Simulation summary

| crystal | system | functional | Q_Bader(adsorbate), net [e] | vacuum-level change caused by the adsorbate [eV] |
|---|---|---|---|---|
| SF6 adsorbed on bare rutile-phase SnO2(110) | undissociated, 0.78 molecules/nm² | r2SCAN+rVV10 | -0.01 | -0.48 |